| Formula | Space group | Functional | Field gradient Vzz (K) [×10²¹ V/m²] | Field gradient's asymmetry (K) | Quadrupole coupling size (K) [MHz] | Highest NQR line (K) [MHz] | Field gradient Vzz (Na) [×10²¹ V/m²] | Field gradient's asymmetry (Na) |
|---|---|---|---|---|---|---|---|---|
| K2NaCu2Cl6 | C2/m | r²SCAN+U+rVV10 | -0.85 | 0.38 | 1.24 | 0.635 | -0.51 | 0.84 |